DFT results

With r2SCAN with HSE06 band edges, we obtain for Al_{Si} in 9R perovskite barium metasilicate (on the 6c site with fractional coordinates (0, 0, 0.38)) (remark: further charges may be stable; Its formation energy is below zero at every Fermi level, so either the crystal takes up this defect in bulk, or a competing phase that would limit it isn't listed) an emission width at 300 K (electron capture at charge 0) of 0.81 eV.